{"compound": "LuMgF5", "space_group": "C2/c, monoclinic", "method": "GGA-PBEsol", "electron effective mass [electron masses]": 0.54}
{"compound": "Sr3WO6", "space_group": "C2/m", "method": "r2SCAN meta-GGA", "electron effective mass [electron masses]": 1.00}